- Tl (0001)/Mo-terminated tungsten carbide-structured MoC (0001) interface: r2SCAN+rVV10 reversible work per unit area to separate the interface into two free surfaces 2.11 J/m2, Wad (capped at 2γ_metal) 0.938 J/m2, contact angle θ 0 deg, film–substrate separation 2.51 Å
- GaAs/GaAs1−xSbx (x = 0.5625) heterostructure, (001) orientation, at the in-plane lattice constant of GaAs0.75Sb0.25: HSE06 + spin-orbit coupling conduction band offset (GaAs0.4375Sb0.5625 relative to GaAs) 0.253 eV, valence band offset (GaAs relative to GaAs0.4375Sb0.5625) -0.501 eV, calculated band gap Eg of GaAs 1.01 eV, calculated band gap Eg of GaAs0.4375Sb0.5625 0.763 eV